Calculated properties

At the r2SCAN-D4//PBE0-D3(BJ) level, the gas-phase reaction Al(CH3)2F → Al(CH3)F + CH3 (remark: not checked against measurements) shows a reaction enthalpy at 298 K of 322.5 kJ/mol. At the r2SCAN+rVV10 level, MoCl5 adsorbed on a full inhibitor layer of CF3COOH (bound by CF3COOH → C2OF3* + O* + ½ H2; 3.9 per nm²) on clean (110) surface of molybdenum (supercell area of 1.54 nm²) shows a shortest distance from the molecule's Cl to an inhibitor's O of 3.07 Å, a height of the precursor's Mo above the undisturbed layer's top heavy atom of 1.3 Å and a net Bader charge of the adsorbed molecule of 0.01 e. At the rev-vdW-DF2//r2SCAN+rVV10 level, the removal of one surface atom as CuF2(g) on initially bare Cu(110), after adsorbing 11.2 F per nm² (0.72 nm² cell) (remark: not checked against measurements; a rebuilt layer, which a real surface needn't reach; an upper bound) shows a removal energy (at the easiest site found, with any ligands taken from the surface) of 2.78 eV. According to GGA-PBEsol, the Σ9 [1$\bar{1}$0] ATGB with (111) and ($\bar{1}$$\bar{1}$5) boundary planes in Al (fcc) (remark: not checked against measurements) has a work of separation of 1.66 J/m². According to r2SCAN+rVV10, one NH3 molecule in organosilicate glass (SiCOH) with two methyl groups to three Si (modelled as Si27C18O45H54) (at one cell's lowest site, centred 2.44 Å from the nearest atom of the undisturbed glass, closest contact H to H 2.39 Å) (remark: not checked against measurements; the glass is a bond-switching model) has a solution energy (from the free gas, negative if bound) of -0.36 eV and a zero-point correction to the solution energy of 0.06 eV. According to PBE0-D3(BJ)//ωB97X-D3(BJ), the gas-phase dissociative ionization e⁻ + Ge(SiMe3)Cl3 → Ge(SiMe3)Cl2⁺ + Cl + 2 e⁻ (remark: not checked against measurements) has a thermochemical threshold energy at 0 K of 10.81 eV. At the r²SCAN level, a Ga atom (bonded to 4 O; 3.94 Å from the defect) at interstitial H (charge +1; as a hydroxyl; nearest metals Ga at 2.5 Å, Ga at 2.7 Å, In at 2.8 Å, Ga at 3.3 Å and Ga at 3.9 Å) in amorphous InGaZnO4 of low density (4.75 g/cm³) (remark: such values missed their lab check; a learned potential made the glass; includes a lasting rearrangement of the glass) shows a quadrupole coupling C_Q of ⁷¹Ga of 13.4 MHz and a field-gradient asymmetry η of 0.54. According to transition-state theory on ωB97M-V//r2SCAN+rVV10, trihydrido(trimethylamine)aluminium adsorbed on methyl-functionalized amorphous SiO$_{2}$ (model of SiOCH) with 2.8 Si-CH$_{3}$/nm² and 1.4 OH/nm² (A = 1.45 nm², P = 10 Pa) (remark: not checked against measurements; one patch of a glass that a learned potential made; the slab may have a lower form) has a log10 of the equilibrium fractional coverage by the intact molecule, ignoring reactions (250 °C) of -5.5.